* compacted amorphous SiO2, one Cl2 molecule, at one supercell's bottleneck, ringed by 9 Si and 9 O atoms and centred 1.83 Å from the nearest atom of the empty host, with a closest Cl–O contact of 2.48 Å: r2SCAN on r2SCAN+rVV10 geometries (remark: not checked against measurements; the glass is a bond-switching model; for the intact gas, which may also react with the glass) permeation barrier (highest point on the lowest-barrier path through the glass, relative to the free gas) 4.37 eV, migration energy Em (deepest site to the peak of the lowest-barrier path across the glass) 2.96 eV